ZrTiO4 [Cmmm], -1.5% uniaxial strain along [001] | MACE-MPA-0 (machine-learned potential) | energy relative to the unstrained cell 2.537 meV/atom | uniaxial stress, positive in tension -4.543 GPa
ZB indium monoarsenide, strained +1.8% in shear between [001] and [110] | LDA | energy relative to the unstrained cell 0.970 meV/atom | shear stress 0.646 GPa
tetragonal Ag₆InSn [P4/mmm, #123], uniaxial strain ε = -1% along [001] | SevenNet-0 (machine-learned potential) | energy relative to the unstrained cell 0.189 meV/atom | uniaxial stress, positive in tension -0.311 GPa
spinel magnesium gallium oxide, -2% isotropic strain within the (001) plane | PBEsol | energy relative to the unstrained cell 5.812 meV/atom | mean in-plane stress, positive in tension -4.369 GPa